Calculated properties

Formula	System	Theory	Remark	Energy of the product state with respect to the non-interacting reactants [eV]
bare rutile GeO2(110)	etch step *GeCl2 + HCl(g) → *GeCl2-Cl + H (on 1 O) (HCl splitting its H-Cl bond; once the site has reacted with 2 HCl), 1.07 nm² cell	r²SCAN+rVV10	not checked against measurements; other bonds change too; sensitive to the slab's thickness	-0.76